Calculated properties

Mn5Al8 (space group R3m) by r²SCAN -> DOS within ~0.4 eV of E_F 0.476 states/eV per atom, spin polarisation in the vicinity of the Fermi level -23.53 %, highest spin magnetic moment among all atomic sites 3.388 Bohr magnetons
rhombohedral Zr3N (space group R-3c), neutral B_i center, 32-site supercell by HISS -> DOS within ~0.4 eV of E_F 0.471 states/eV per atom
Ba2CuO3 (space group Immm), Re substituting for Cu, 1 in 5 by r²SCAN -> DOS within ~0.4 eV of E_F 0.168 states/eV per atom, spin polarisation in the vicinity of the Fermi level 16.81 %, cell spin magnetic moment 1.005 Bohr magnetons
tetragonal TbMn2Si2 (space group I4/mmm) by vdW-DF2 (remark: not the ground state) -> DOS within ~0.4 eV of E_F 1.318 states/eV per atom, spin polarisation in the vicinity of the Fermi level -50.79 %, highest spin magnetic moment among all atomic sites 5.708 Bohr magnetons; vs lab value: ordered moment 9 μB (for Tb)
B11 TiAu (space group P4/nmm), Zn_Ti center, site fraction 1/16 by PBEsol -> DOS within ~0.4 eV of E_F 0.674 states/eV per atom
Co5RhNi5 (space group P1) by r²SCAN -> DOS within ~0.4 eV of E_F 0.920 states/eV per atom, spin polarisation in the vicinity of the Fermi level -68.77 %, highest spin magnetic moment among all atomic sites 2.032 Bohr magnetons, mixing energy relative to Rh6Ni5 and Co6Ni5 in the P-1 structure -5.825 meV/atom
MgHf4S8 (space group C2/m) by mTASK -> DOS within ~0.4 eV of E_F 0.314 states/eV per atom
monoclinic HfZr3Ti4N4 (space group Pm) by r²SCAN+rVV10 -> DOS within ~0.4 eV of E_F 0.473 states/eV per atom
Sc3InO (space group R-3m), N substituting for O, 1 in 7 by HISS -> DOS within ~0.4 eV of E_F 0.555 states/eV per atom
D022 TaAl3, Ti_Al center (site 1 of 2), 6.67% Ti substitution by rev-vdW-DF2 -> DOS within ~0.4 eV of E_F 0.291 states/eV per atom
Y5Zn2Bi (space group I4/mcm), Li substituting for Zn, 1 in 8 by PBEsol -> DOS within ~0.4 eV of E_F 0.976 states/eV per atom
SnSi5 (space group P3m1) by N12-SX -> DOS within ~0.4 eV of E_F 0.041 states/eV per atom
Sc10Ga3Sb3 (space group P-62m) by r²SCAN+SOC -> DOS within ~0.4 eV of E_F 0.684 states/eV per atom
hexagonal Hf2GeN (space group P6_3/mmc), C_N center, site fraction 1/8 by PBEsol -> DOS within ~0.4 eV of E_F 0.354 states/eV per atom
trigonal AgSbTe2 (space group P-3m1), neutral V_Ag center (site 1 of 2), 36-site supercell by r²SCAN -> DOS within ~0.4 eV of E_F 0.501 states/eV per atom
tetragonal Mg2Pd8Zn (space group P4/mmm) by r²SCAN -> DOS within ~0.4 eV of E_F 0.683 states/eV per atom
trigonal BaCa3Pd8 (space group P3m1), neutral N_i center, 36-site supercell by vdW-DF3-opt2 -> DOS within ~0.4 eV of E_F 0.451 states/eV per atom
tetragonal Mg3TiRh4 (space group P4/mmm), neutral Ti_Mg center (site 2 of 3), 32-site supercell by HISS -> DOS within ~0.4 eV of E_F 0.264 states/eV per atom
rhombohedral Y8Sb3Te4S (space group R-3m), W_Sb center, site fraction 1/6 by HSE06 -> DOS within ~0.4 eV of E_F 0.361 states/eV per atom
rhombohedral Y8Bi3SbTe4 (space group R-3m), S_Te center (site 1 of 2), site fraction 1/8 by LDA -> DOS within ~0.4 eV of E_F 0.424 states/eV per atom
CaLaN4 (space group C2), Na substituting for Ca, 1 in 4 by PBEsol -> DOS within ~0.4 eV of E_F 0.454 states/eV per atom
tetragonal Mg2Au4AgZn (space group P4/mmm) by PBEsol -> DOS within ~0.4 eV of E_F 0.273 states/eV per atom
hexagonal PdTe, Ge_Te center, site fraction 1/16 by r²SCAN+rVV10 -> DOS within ~0.4 eV of E_F 0.494 states/eV per atom
Ta3AlC2 MAX phase, Hf_Ta center (3-fold site), 16.7% Hf substitution by PBEsol -> DOS within ~0.4 eV of E_F 0.291 states/eV per atom